{"compound": "hydroxylated bixbyite In2O3(111) with 3.4 bridging OH/nm²", "system": "reaction O-Sn(OMe)3* + H2O → O-Sn(OH)(OMe)2* + MeOH (co-reactant's ligand exchange; following O-H* + Sn(OMe)4 → O-Sn(OMe)3* + MeOH; the grafted Sn is bonded to two O of the surface), A = 1.78 nm² per surface cell", "method": "r²SCAN+rVV10", "d(H–O) at the TS (bond formed) [Å]": 1.12, "d(Sn–O) at the TS (bond formed) [Å]": 2.10, "transition-state interatomic distance of the O–H bond broken in the reaction [Å]": 1.35, "transition-state interatomic distance of the In–O bond broken in the reaction [Å]": 2.26, "transition-state interatomic distance of the Sn–O bond broken in the reaction [Å]": 2.38, "lower limit of the transition-state imaginary frequency [cm⁻¹]": 290}
{"compound": "hydroxylated α-Al2O3(0001), with 15.3 bridging OH per nm²", "system": "reaction O-H* + Sn(OMe)4 → O-Sn(OMe)3* + MeOH (first ligand exchange), 1.37 nm² cell", "method": "r²SCAN+rVV10", "TS bond length of the new H-O bond [Å]": 1.79, "TS bond length of the new Sn-O bond [Å]": 2.04, "saddle-point distance R(O···H) of the bond broken in the reaction [Å]": 0.99, "saddle-point distance R(Sn···O) of the bond broken in the reaction [Å]": 2.03, "lower limit of the transition-state imaginary vibrational frequency [cm⁻¹]": 947}